First-principles data

Compound, Symmetry, Case, Theory, Remark, Result
orthorhombic In2AlN2As, "Imm2, no. 44", -, r2SCAN, -, lattice constant a 3.688 Å; lattice constant b 10.59 Å; lattice constant c 5.291 Å; density 5.779 g/cm³; mean distance to the nearest neighbour 2.075 Å; shortest distance between two atoms 1.885 Å
Zr2WMoS8, Pm, "neutral S vacancy (site 2 of 8), 24-atom cell, from the pure elements", HSE06+D3(BJ), doubtful: it includes the strain energy of another functional's geometry, formation energy 2.96 eV